Computed values

Within LDA, CoMnNi4 (space group #25) is found to have a net magnetization of 1.07 μB per atom.